First-principles data

When an inhibitor layer of butylsilane (bound by SiH3(nBu) + H* → SiC4H11* + H2) on OH-terminated amorphous HfO2 (6.7 OH nm⁻²) (1.19 nm² surface unit cell) is calculated with r²SCAN+rVV10 (remark: this method missed its lab check on layers' densities and losses; one patch of a glass that a learned potential made; this layer may not form), the ΔE_rxn per added molecule, 0 → 0.8 nm⁻² is -1.60 eV.